Simulation summary

Calculations on Hf₀.₅Zr₀.₅O₂ (polar orthorhombic Pca2₁) doped with Ga on 6.25% of the cation sublattice and charge-balanced by vacancies on 1.56% of O sites (one Hf₁₅Zr₁₅Ga₂O₆₃ quasi-random supercell as a single-domain (111) film, equibiaxial strain of +1%, Voigt axes set with 1 on the long axis and 3 on the polarization vector counted from the fluorite structure) with LDA (remark: not checked against measurements) yield a 33 component of the piezoelectric stress tensor e of -1.24 C/m2, a 31 component of the piezoelectric stress tensor e of -1.19 C/m2, a 32 component of the piezoelectric stress tensor e of -1.46 C/m2, a 15 component of the piezoelectric stress tensor e of -0.18 C/m2 and a 24 component of the piezoelectric stress tensor e of 0.92 C/m2.
Calculations on amorphous indium zinc oxide (2:1 In:Zn) with one O replaced by N (at an O site originally bonded to Zn at 1.87 Å, In at 2.04 Å, Zn at 2.05 Å) with DD-PBE0 (remark: a learned potential made the glass; not checked against measurements, and a related check on crystals missed; a single hole may be bound too weakly; one site in one model) yield a donor ionization energy (+/0) of 0.55 eV, a (0/−) CTL below the CBM of 0.35 eV, a (+/0) CTL above the VBM of 1.93 eV and an acceptor ionization energy (0/−) of 2.13 eV.
With PBE0-D3(BJ), we obtain for gaseous GaF3(thf) (thf: tetrahydrofuran) a shortest Ga-F bond length (center to ligand) of 1.740 angstrom, a longest Ga-F bond length, centre to ligand of 1.750 angstrom, a d(Ga-O), centre to ligand of 1.978 angstrom, a q(Ga) of the central atom, IAO of 1.48 e and a Bader partial charge on the Ga centre of 2.10 e.
Calculations on an O atom (bonded to 3 In; 3.01 Å from the defect) at an O vacancy holding two H (charge +2; as one H on metal and a hydroxyl; the missing O was bonded to 3 In and 1 Ga; nearest metals Ga at 1.7 Å, In at 2.3 Å, In at 2.6 Å, In at 2.9 Å and In at 3.3 Å) in amorphous In-Ga-Zn oxide (In:Ga:Zn = 3:1:1) with r²SCAN (remark: not checked against measurements; a learned potential made the glass; without the cell's charged background, about 0.2 eV higher per unit of positive charge; with the core hole its sign may differ) yield an O 1s binding energy shift without final-state effects, relative to the O average in the defect-free film of -0.47 eV and an O 1s BE shift (initial state only, same atom, defective minus pristine) of -0.03 eV.